Crystal & Case & Theory & Remark & Result \\
\hline
β-Si3N4(0001) with 6.0 × 10¹⁴ cm⁻² OH and 6.0 × 10¹⁴ cm⁻² NH & reaction N-H* + hexyne → N-(hexyne·H)* (hexyne = 3-hexyne), 1.50 nm² surface unit cell & r2SCAN+rVV10 & an unconfirmed saddle; the slab has a lower form & lower bound on the imaginary frequency of the transition state 1455 1/cm \\
H-passivated Si(001)-(2×1) with rebonded SB step edges & reaction Si3H8(g) + H* → SiH3* + Si2H6(g) (exchange with a surface group; the molecule's Si atom gives one of its own H atoms to the leaving group, and takes the surface's) at a surface Si atom that is rebonded to a step, surface cell area 4.73 nm² & r2SCAN+rVV10 & - & lower bound on the imaginary frequency of the transition state 73 1/cm \\
bare WZ ZnO (10-10) surface & etch step COF2(g) → COF (on 1 O and 1 Zn) + F (on 2 Zn) (COF2 breaking its C-F bond), 1.34 nm² supercell & r2SCAN+rVV10 & the saddle covers only a later part of the step; so low a frequency is only rough & lower bound on the imaginary frequency of the transition state 154 1/cm \\
GaAs(110), with one OH on each top Ga and one H on each top As & etch step *Ga + *OH + HF(g) + HF(g) → *Ga-F + HF(g) + H2O(g) (HF turning OH into H2O, with a second HF as the proton's relay), 1.35 nm² cell & r2SCAN+rVV10 & the surface is metastable, as it has a lower form & lower bound on the imaginary frequency of the transition state 36 1/cm \\
amorphous InGaZnO4 surface with an OH density of 6.9 nm⁻² & reaction O-Zr(NEtMe)3* + H2O → O-Zr(NEtMe)2(OH)* + HNEtMe (co-reactant's ligand exchange; following O-H* + Zr(NEtMe)4 → O-Zr(NEtMe)3* + HNEtMe; the grafted Zr is bonded to one O and one OH of the surface), surface cell area 1.16 nm² & r2SCAN+rVV10 & one patch of a glass that a learned potential made & lower bound on the imaginary frequency of the transition state 282 1/cm \\
fluorine-passivated Si0.5Ge0.5(100)-2×1 surface with a single F bonded to every dimer atom & etch step F2(g) → F (on a further Si) + F (on the site's own Si and its neighbour Ge), with the surface's Si-Ge parted (the first reaction of F2 near the Si-Si back bond of (*Ge)(*GeF)(*Si)SiF), at a site with one Si that starts bonded to F at 1.59, Si at 2.35, Ge at 2.39 and Ge at 2.47 Å, 1.22 nm² cell & r2SCAN+rVV10 & one random arrangement of the alloy; the saddle may be that of another motion; so low a frequency is only rough & lower bound on the imaginary frequency of the transition state 64 1/cm \\
amorphous SiO2 with 4.1 OH per nm² & reaction O-H* + SiMe3Cl → O-SiMe3* + HCl (SiMe3Cl = chlorotrimethylsilane), 1.45 nm² cell & r2SCAN+rVV10 & one patch of a glass that a learned potential made; the slab has a lower form & lower bound on the imaginary frequency of the transition state 127 1/cm; zero-point energy difference between the transition state and the separated reactants 0.01 eV \\
H/Ge(111) at a coverage of one H on every top-layer Ge atom & etch step (*Ge)3GeH + HF(g) + H2O(g) → (*Ge)3GeF + H2(g) + H2O(g) (HF replacing H, with H2O as the proton's relay), 1.25 nm² supercell & r2SCAN+rVV10 & - & lower bound on the imaginary frequency of the transition state 720 1/cm \\
clean Si(001)-2×1 terminated by a monolayer of Sb & reaction Ge (adatom) + Sb (top layer) → Ge (top layer) + Sb (adatom) (an adatom's exchange into the top layer), surface cell area 2.36 nm² & r2SCAN+rVV10 & - & lower bound on the imaginary frequency of the transition state 49 1/cm \\
clean GaSb (110) & reaction Sn (adatom) + Ga (top layer) → Sn (top layer) + Ga (adatom) (an adatom's exchange into the top layer), surface cell area 1.58 nm² & r2SCAN+rVV10 & - & lower bound on the imaginary frequency of the transition state 64 1/cm \\
bare (001) face of TiSi2 in the C54 structure (Strukturbericht notation) & reaction C3H9Si* + H2 → C3H10Si + H* at a full inhibitor layer of (dimethylamino)trimethylsilane (bound by SiMe3(NMe2) → SiC3H9* + C2H6N*; 1.3 per nm²), 1.57 nm² surface unit cell & r2SCAN+rVV10 & the slab has a lower form & lower bound on the imaginary frequency of the transition state 860 1/cm; zero-point energy difference between the transition state and the separated reactants 0.04 eV \\
amorphous HfO2 with 6.7 OH per nm² & reaction Ta(NMe2)5 → Ta(NMe2)4* + NMe2* (with one of the surface's OH pulled off it and onto the Ta, so that the unit has no bond to the surface; Ta(NMe2)5 = pentakis(dimethylamido)tantalum), 1.19 nm² cell & r2SCAN+rVV10 & one patch of a glass that a learned potential made & lower bound on the imaginary frequency of the transition state 70 1/cm \\
clean TiN (100) facet & reaction C5H13O2Si* + H2 → C5H14O2Si + H* at a full inhibitor layer of trimethoxy(propyl)silane (bound by Si(nPr)(OMe)3 → SiC5H13O2* + CH3O*; 1.7 per nm²), 1.78 nm² surface unit cell & r2SCAN+rVV10 & - & lower bound on the imaginary frequency of the transition state 1204 1/cm; zero-point energy difference between the transition state and the separated reactants 0.01 eV \\
bare AlN(10-10) & etch step *AlCl + HCl(g) → *AlCl-Cl + H (on 1 N) (HCl splitting its H-Cl bond; once the site has reacted with 1 HCl), 0.93 nm² cell & r2SCAN+rVV10 & the saddle covers only a later part of the step; so low a frequency is only rough & lower bound on the imaginary frequency of the transition state 47 1/cm \\
amorphous Al2O3 surface with an OH density of 7.2 nm⁻² & etch step *Al + *OH + HF(g) + H2O(g) → *Al-F + H2O(g) + H2O(g) (HF turning OH into H2O, with H2O as the proton's relay), surface unit cell of 1.11 nm² & r2SCAN+rVV10 & one patch of a glass that a learned potential made; the surface is metastable, as it has a lower form & lower bound on the imaginary frequency of the transition state 72 1/cm \\
clean Pt(111) & reaction Ru(chd)(CO)3 → Ru(chd)(CO)2* + CO* (Ru(chd)(CO)3 = tricarbonyl(1,3-cyclohexadiene)ruthenium), 1.07 nm² surface unit cell & r2SCAN+rVV10 & its electronic state is in doubt & lower bound on the imaginary frequency of the transition state 110 1/cm; zero-point energy difference between the transition state and the separated reactants -0.01 eV \\